amorphous InGaZnO4 generated with a cooling rate of 3 K/ps, In atom (neighbours O at 2.04, 2.06, 2.13, 2.17 and 2.27 Å; nearest metal Zn at 3.05 Å; 3.22 Å from the defect) at an O vacancy (charge +1; the missing O was bonded to 1 In and 2 Ga; nearest metals Ga at 1.8 Å, Ga at 2.0 Å, In at 2.5 Å, In at 3.2 Å and Ga at 3.7 Å) / LAK on r²SCAN geometries (remark: a learned potential made the glass; this form is never the stable one in HSE06) / N_s↑ − N_s↓ in the atom's PAW sphere: -0.002 electrons / p contribution to the atom's net spin in its projector augmented-wave (PAW) sphere: -0.002 electrons / d-orbital spin population in the atom's PAW sphere: 0.000 electrons
bare Ir(111) surface, C atom (bonded to H and 2 C, and to Ir of the surface; one of 2 alike) of intact adsorbed MgCp2, adsorbate coverage of 0.98 per nm² / r²SCAN ΔSCF on r²SCAN+rVV10 geometries (remark: its lab check passed, but had no case like this; partly dissociated, with a bond stretched by over 18%) / E_B(C 1s) (E_F = 0, calibrated to one experimental line): 283.94 eV
beta-gallium oxide, Va_Ga center, charge -2, spin 1/2, on the Ga site with 4 O at a mean 1.84 Å, about Cs symmetry, nucleus: Ga with 4 O at 1.82 to 1.87 Å, 3.26 Å from the atom with the most spin, mean of 2 alike / HSE06 (remark: the state is in doubt; the isotropic part lacks core polarization) / gallium-69 hyperfine parameter along the principal axis of weakest coupling: -2.29 MHz / intermediate-magnitude principal value of the ⁶⁹Ga hyperfine tensor: -3.43 MHz / largest-magnitude principal value of the ⁶⁹Ga hyperfine tensor: -3.67 MHz
dissociation of Al(Me-amd)I* into AlI* and Me-amd* on Al/Sc-terminated Al3Sc(111), Me-amd: N,N'-dimethylacetamidinate / RPBE//rev-vdW-DF2 (remark: this method puts whole depositions too far uphill) / energy of reaction with all species adsorbed separately: 0.64 eV
alpha-quartz silica, O_i–C_Si, charge -1, spin 1/2, about C1 symmetry, nucleus: O with 1 Si at 1.64 Å, part of the defect and with the most spin / r²SCAN on HSE06 geometries (remark: this charge is never the stable one) / ¹⁷O NQCC: -11.8 MHz / spin density integrated over the atom's Voronoi cell: 0.791 electrons
α-silicon nitride [P31c, trigonal], Pt_Si center, Wyckoff position 6c, coordinated by 4 N at an average distance of 1.74 Å / r²SCAN with HSE06 band edges (remark: such peaks were too low in GaN) / PL peak position for radiative electron capture by the 0 charge state: 2.71 eV
O vacancy in the vicinity of the a-InGaZn4O7/a-Al2O3 interface, 6.4 Å into the amorphous InGaZn4O7 from interface 1, total charge 0, reaction: the O vacancy + H2 → 2 H on its cations / r2SCAN (remark: one path at one site in one model; not checked against measurements) / initial-state energy relative to the isolated neutral site and gas-phase H2: 0.33 eV / E_TS relative to neutral site + H2(g): 1.26 eV / energy of the final state with respect to the neutral site plus free H2: 0.05 eV
tetragonal Re2Al [I4/mmm, tetragonal], V_ReV_Al / RPBE (remark: not checked against measurements) / E_bind (Al vacancy and Re vacancy, positive = bound): 0.08 eV
the gas-phase dissociative electron attachment e⁻ + tBu-dad → (CH3)2CNCHCHNC(CH3)3⁻ + CH3, parent molecule: 1,4-di-tert-butyl-1,4-diazabutadiene / r²SCAN-D4//ωB97X-D3(BJ) (remark: not checked against measurements) / thermochemical threshold at 0 K: 1.19 eV
monoclinic (P21/c) ZrO2 with In on 6.25% of the cation sites and compensating vacancies on 1.56% of the O sites, stress-free, one quasi-random Zr30In2O63 cell / PBEsol (remark: not checked against measurements) / pseudocubic lattice parameter, shortest axis: 5.140 Å / intermediate pseudocubic lattice parameter: 5.208 Å / longest pseudocubic lattice parameter: 5.308 Å
CH3CHO/Ru(10-15) adsorption system / detailed balance with unit sticking on optB88-vdW//rev-vdW-DF2 (remark: the same calculation in rev-vdW-DF2 missed its lab check on binding energies) / desorption rate constant at 200 °C, log10(k/s⁻¹): -0.1 / desorption rate constant at 300 °C, log10(k/s⁻¹): 3.0 / desorption rate constant at 400 °C, log10(k/s⁻¹): 5.1
the reaction Al(iPr-amd)(CH3)* → Al(iPr-amd)* + CH3* on Al/Ni-terminated NiAl(110), iPr-amd: N,N'-diisopropylacetamidinate / harmonic transition-state theory on optB88-vdW//rev-vdW-DF2 (remark: the same calculation in rev-vdW-DF2 missed its lab check on barriers) / 200 °C forward rate constant, log10(k/s⁻¹): 5.2 / 300 °C forward rate constant, log10(k/s⁻¹): 6.7 / 400 °C forward rate constant, log10(k/s⁻¹): 7.7 / log10(k_rev/s⁻¹) at 300 °C, per site at unit coverages: 10.1
a-SiCN:H with 21 at.% H (modeled as Si46N32C26H28), reaction Si-N + HF → Si-F + H-N of one molecule with one Si-N bond, for a single 1.77 Å bond selected for its low transition-state energy, attacked Si coordinated by 1 H and 3 N, leaving N by 3 Si at 113° and 116° to that bond / transition-state theory on r²SCAN+rVV10 (remark: not checked against measurements; the glass is a bond-switching model; no tunnelling or back reaction) / log₁₀ A (pre-exponential factor A in s⁻¹, with zero-point correction, 25 °C): 11.5 / log₁₀ A (pre-exponential factor A in s⁻¹, with zero-point correction, 400 °C): 12.0 / log₁₀ A (pre-exponential factor A in s⁻¹, with zero-point correction, 900 °C): 12.1
the fcc Cu(111) / 1 atomic plane of bcc W(110) / fcc Cu(111) junction, listed from the bottom up, matched at 9:7:9 surface cells, strained by up to 1.7%, each crystal's close-packed rows turned from the last one's by 7° then 7°, the two leads aligned / PBEsol + Landauer transport (remark: the same calculation in r2SCAN missed its lab check on sharp joins of pure metals; an idealized interface) / specific resistance: 0.736 fΩ m² / mean reflection coefficient for electrons: 45.0 % / areal Landauer conductance: 0.6117 ×10¹⁵ S/m²
amorphous multicomponent oxide with In, Ga and Zn cations in a mole ratio of 4:1:1, O atom (bonded to 2 In and 1 Ga; 2.07 Å from the defect) at an O vacancy (charge +2; the missing O was bonded to 3 In and 1 Ga; nearest metals Ga at 2.1 Å, In at 2.5 Å, In at 2.5 Å, In at 2.6 Å and Zn at 2.8 Å) / r2SCAN (remark: such values missed their lab check; a learned potential made the glass) / nuclear quadrupole coupling constant C_Q of ¹⁷O: 3.94 MHz / quadrupolar asymmetry: 0.80
monoclinic Sr2Pt2In [C2/c, monoclinic], r2SCAN-relaxed structure, b < c < a / r²SCAN + SOC + Boltzmann transport with a constant mean free path (remark: not checked against measurements) / transverse Lorentz-force magnetoresistance Δρ/ρ (mean over three axes, B × MFP = 100 T nm): 2.6 % / transverse Lorentz-force magnetoresistance Δρ/ρ (mean over three axes, B × MFP = 1000 T nm): 61 % / three-axis-averaged longitudinal orbital magnetoresistance at Bλ = 100 T·nm: 1.3 % / three-axis-averaged longitudinal orbital magnetoresistance at Bλ = 1000 T·nm: 28 %